Formula & Symmetry & Theory & Result \\
\hline
PtTi2 & I4/mmm & LAK & computed band gap 0.00 eV \\
Cd4Ag & I4/m & DFT-PBEsol & density of states within about 0.4 eV of the Fermi level 0.325 states/eV per atom \\